Computed values

compound; case; functional; remark; Nb doping energy relative to monoclinic NbON as reactant and monoclinic ZrO2 as product [eV per Nb]; absolute change in vacuum-level offset upon doping [eV]
unsupported 6-cation-layer ZrO2 (101) slab cleaved from the tetragonal P42/nmc phase; indexed on a 3.6 × 3.6 × 5.2 Å cell, bare, doped with 1 Nb for Zr and 1 N for O per 45 Å² cell, dopants in the middle layers; r2SCAN on r2SCAN+rVV10 geometries; not checked against measurements; 0.547; 0.07